Calculations on Nb3Al2N (310) (P4_132) with r2SCAN yield a surface energy of 2.34 J m⁻².
Calculations on PdAu2Te6 (10-11) (P-31m) with r2SCAN+rVV10 yield a surface energy of 0.51 J m⁻².
Calculations on Th5Pb3 (0001) (P6_3/mcm) with r2SCAN yield a surface energy of 1.11 J m⁻².
With r2SCAN, we obtain for Ta3Os2 (010) (Cmm2) a surface energy of 2.85 J m⁻².
With r2SCAN, we obtain for Y2Zr2N3 (001) (C2/m) a surface energy of 1.80 J m⁻².
Calculations on Rb2SeCl4 (100) (P4/mmm) with r2SCAN yield a surface energy of 0.17 J m⁻².
Calculations on Bi3OTe3 (11-22) (P6_3/m) with r2SCAN+rVV10 yield a surface energy of 0.41 J m⁻².
Calculations on the (11-20) surface of C14 YMg2 (P63/mmc) with r2SCAN yield a surface energy of 1.00 J m⁻².
Calculations on CuPO3 (11-20) (R-3) with r2SCAN (remark: perhaps lowered by a distortion) yield a surface energy of 0.41 J m⁻².
With r2SCAN, we obtain for the (211) surface of pyrite-type PtSb2 (Pa-3) a surface energy of 1.11 J m⁻².
Calculations on Rh2NbIn (110) (I4/mmm) with r2SCAN+rVV10 yield a surface energy of 2.37 J m⁻².
With r2SCAN, we obtain for Zn15PtO16 (010) (Cm) a surface energy of 0.93 J m⁻².
Calculations on LiHf24Si15 (011) (Imm2) with r2SCAN yield a surface energy of 2.04 J m⁻².
Calculations on the (001) surface of BaB4O7 (Pnma) with r2SCAN yield a surface energy of 0.85 J m⁻².
Calculations on FeB-type titanium monosilicide (001) with PBEsol yield a surface energy of 2.16 J m⁻².
Calculations on CsZn4As3 (001) (P4/mmm) with r2SCAN (remark: may be polar) yield a surface energy of 0.62 J m⁻².
With r2SCAN+rVV10, we obtain for barium metavanadate (001) (C222) a surface energy of 0.69 J m⁻².
With r2SCAN, we obtain for SrWN3 (100) (P2_1/c) a surface energy of 1.32 J m⁻².
Calculations on Ti2NbO6 (110) (P4_2/mnm) with r2SCAN yield a surface energy of 0.68 J m⁻².
Calculations on the (10-10) surface of TaRu5 (P-62m) with LDA yield a surface energy of 3.44 J m⁻².
Calculations on Ca3PbTi8F40 (111) (Cm) with r2SCAN yield a surface energy of 0.18 J m⁻².
With r2SCAN+U, we obtain for the (111) surface of ZrV3O9 (Cc) (remark: may be polar) a surface energy of 0.57 J m⁻².
Calculations on the (001) surface of SrYCuS3 (Pnma) with r2SCAN yield a surface energy of 0.73 J m⁻².
Calculations on As2TeSe6 (10-1) (C2/m) with r2SCAN+D4 yield a surface energy of 0.19 J m⁻².
With r2SCAN+rVV10, we obtain for tetraindium tritelluride (101) (Pnnm) a surface energy of 0.43 J m⁻².
Calculations on Fe5Pt3 (110) (Cmmm) with r2SCAN yield a surface energy of 2.07 J m⁻².
Calculations on Tb(SO3)F (100) (P2_1/m) with r2SCAN yield a surface energy of 0.56 J m⁻².
Calculations on the (100) surface of BiFe7(PO4)8 (P1) with r2SCAN+U yield a surface energy of 0.57 J m⁻².
With r2SCAN, we obtain for the (010) surface of Cu4CdSi2S7 (Cc) a surface energy of 0.52 J m⁻².
Calculations on the (210) surface of CrCoP (Pnma) with r2SCAN yield a surface energy of 1.74 J m⁻².
Calculations on Ag2ZnGeTeS3 (001) (Cm) with r2SCAN (remark: may be polar) yield a surface energy of 0.84 J m⁻².
With r2SCAN, we obtain for the (015) surface of TaMoB2 (Amm2) a surface energy of 3.31 J m⁻².